Calculated properties

the reaction Ru(dmbd)(CO)3* → Ru(CO)3* + dmbd* on Ru(0001) precovered with 7.5 H per nm², 1.59 nm² cell, dmbd: 2,3-dimethylbutadiene | harmonic transition-state theory on r2SCAN+rVV10//rev-vdW-DF2 (remark: the same calculation in rev-vdW-DF2 missed its lab check on clean surfaces' barriers; a ligand is bound by another atom than usual; DFT didn't follow the whole path; may be too fast, as any rise to the separated fragments isn't counted) | log10 of the forward rate constant in s⁻¹ (200 °C): -1.0 | log10 of the forward rate constant in s⁻¹ (300 °C): 1.6 | log10 of the forward rate constant in s⁻¹ (400 °C): 3.4
decomposition of surface-bound MoO$_2$Cl$_2$ to surface-bound MoO$_2$Cl and Cl on Mo(110) with 6.2 coadsorbed O atoms per nm², surface cell area 1.12 nm² | harmonic transition-state theory on optB88-vdW//rev-vdW-DF2 (remark: the same calculation in rev-vdW-DF2 missed its lab check on clean surfaces' barriers; the layer rearranges into a higher form than its reference, and a lower one may exist; an adsorbed state may be short-lived; it may split as it lands; no saddle, and the path may rise further; may be too fast, as any rise to the separated fragments isn't counted) | log10 of the forward rate constant in s⁻¹ (200 °C): 11.9 | log10 of the forward rate constant in s⁻¹ (300 °C): 12.0 | log10 of the forward rate constant in s⁻¹ (400 °C): 12.1